Computed values

r2SCAN+rVV10 gives Tl2CaPaS4 (space group P2/m) a maximum local spin magnetic moment μ_spin within a sphere of 0.76 μB.